Simulation summary

formula & symmetry & system & theory & remark & result & experiment \\
\hline
AsP3 & R3m, #160 & (0001) plane strained biaxially by -2.25%, remaining dimensions unchanged & rev-vdW-DF2 & - & R(589 nm) 42.87 %; refractive index n (λ = 589 nm) 4.412; extinction coefficient at 589 nm 1.265; refractive index n (λ = 193 nm) 1.178; extinction coefficient at 193 nm 2.702 & - \\
IrMg3O6 & R-3, #148 & +2% isotropic strain within the (0001) plane & OFR2 & - & R(589 nm) 32.38 %; refractive index n (λ = 589 nm) 1.385; extinction coefficient at 589 nm 1.583; refractive index n (λ = 193 nm) 1.820; extinction coefficient at 193 nm 1.334 & - \\
Ag2PdY3 & P4/mmm, #123 & keeping the Y3PdZn2 lattice & r2SCAN meta-GGA & - & R(589 nm) 50.14 %; refractive index n (λ = 589 nm) 1.405; extinction coefficient at 589 nm 2.343; refractive index n (λ = 193 nm) 1.619; extinction coefficient at 193 nm 2.149 & - \\
Zn6NiMn & I4/mmm, #139 & at a pressure of 12 GPa & DFT (PBEsol) & - & R(589 nm) 54.66 %; refractive index n (λ = 589 nm) 2.328; extinction coefficient at 589 nm 3.076; refractive index n (λ = 193 nm) 1.030; extinction coefficient at 193 nm 2.242 & - \\
SnCd3S3Se & P4/mmm, #123 & - & SOGGA & - & R(589 nm) 42.51 %; refractive index n (λ = 589 nm) 3.537; extinction coefficient at 589 nm 2.006; refractive index n (λ = 193 nm) 1.301; extinction coefficient at 193 nm 1.759 & - \\
Ag3LiNaKP2 & R3m, #160 & - & DFT (PBEsol) & doubtful & R(589 nm) 38.84 %; extinction coefficient at 589 nm 1.617 & - \\
Ga5Cu3Ru & I-4m2, #119 & - & r2SCAN meta-GGA & - & R(589 nm) 64.40 %; refractive index n (λ = 589 nm) 3.392; extinction coefficient at 589 nm 4.339; refractive index n (λ = 193 nm) 0.990; extinction coefficient at 193 nm 2.163 & - \\
MoCuO4 & P2/c, #13 & - & DFT (PBEsol) & - & R(589 nm) 32.05 %; refractive index n (λ = 589 nm) 3.346; extinction coefficient at 589 nm 0.899; refractive index n (λ = 193 nm) 1.809; extinction coefficient at 193 nm 1.125 & - \\
Al2In2SbAs3 & Cmmm, #65 & - & r2SCAN meta-GGA & - & R(589 nm) 51.41 %; refractive index n (λ = 589 nm) 4.909; refractive index n (λ = 193 nm) 1.094; extinction coefficient at 193 nm 2.266 & - \\
Nb2N & I4_1/amd, #141 & - & r2SCAN meta-GGA & - & R(589 nm) 55.04 %; refractive index n (λ = 589 nm) 3.990; extinction coefficient at 589 nm 3.255; refractive index n (λ = 193 nm) 1.802; extinction coefficient at 193 nm 2.556 & - \\
InTe & Fm-3m & +2% uniaxial strain along [110], other dimensions held & r2SCAN meta-GGA & - & R(589 nm) 46.53 %; refractive index n (λ = 589 nm) 4.456; extinction coefficient at 589 nm 1.888; refractive index n (λ = 193 nm) 1.291; extinction coefficient at 193 nm 1.435 & - \\
SnS2 & P-6m2, #187 & - & rev-vdW-DF2 & - & R(589 nm) 28.42 %; refractive index n (λ = 589 nm) 2.927; refractive index n (λ = 193 nm) 1.546; extinction coefficient at 193 nm 2.820 & SnS2 (P-3m1): refractive index = 2.16 (along c) \\
Ir6CrTa & P4/mmm, #123 & - & EV93 & - & R(589 nm) 61.53 %; extinction coefficient at 589 nm 4.062; refractive index n (λ = 193 nm) 1.049; extinction coefficient at 193 nm 2.216 & - \\
Zn5Au & P-62m, #189 & - & DFT (PBEsol) & - & R(589 nm) 72.20 %; refractive index n (λ = 589 nm) 3.428; extinction coefficient at 589 nm 5.451; extinction coefficient at 193 nm 1.852 & - \\
PdO2F5 & P1, #1 & at a pressure of 1.5 GPa & r²SCAN+D3(BJ) & - & R(589 nm) 13.40 %; refractive index n (λ = 193 nm) 0.432; extinction coefficient at 193 nm 1.758 & - \\
Cs2GeClBr3 & Immm, #71 & - & r2SCAN meta-GGA & doubtful & R(589 nm) 16.69 %; extinction coefficient at 589 nm 0.548 & - \\